BiNiCuAg (space group F-43m)
functional: DFT (PBE)
lowest optical phonon at the zone centre (negative if imaginary): 80.98 cm⁻¹

ordered Sc0.5Ga0.5N (space group P-4m2), +4.5% [100] uniaxial strain
functional: revPBE
volume: 13.8 Å³/atom

Ag2HBr (space group P4/nmm)
functional: PET-MAD-S 1.6 (machine-learned potential)
remark: doubtful: it relaxed to a cell whose proportions differ from the given one's by over 8%
volume: 17.9 Å³/atom

CrInO3 (space group R3c), (11-20)-plane biaxial strain: +2%
functional: WC
magnetic moment: 0.60 μB/atom

Ge2TiZrO6 (space group P4/mmm)
functional: SevenNet-l3i5 (machine-learned potential)
volume: 12.8 Å³/atom

Al5Rh4Co (space group P4/m), under 20 GPa
functional: DFT (PBEsol)
change in volume: -7.703 %

Mg2Br3F, sheet
functional: rev-vdW-DF2
remark: doubtful
ionization potential: 6.41 eV

NiFe3B2 (space group Fmm2), biaxially strained by +2% in the (001) plane, cell otherwise fixed
functional: DFT-LDA
magnetic moment: 0.83 μB/atom

rutile SnO2 (space group P42/mnm)
functional: DFT (r2SCAN)
formation energy: -1.90 eV/atom
experiment: formation enthalpy = -580.7 kJ/mol (tetragonal, 298 K)

CoCu3 (space group Cmmm)
functional: SevenNet-0 (machine-learned potential)
formation energy: 0.11 eV/atom

ordered InSe0.5S0.5 (space group P-3m1), (0001)-plane biaxial strain: -0.5%
functional: HSE06@PBE
computed band gap: 1.36 eV

Nb3Hf (space group P-6m2)
functional: DFT (PBE)
density of states within about 0.2 eV of the Fermi level: 1.343 states/eV per atom
mean Fermi velocity: 3.776 10⁵ m/s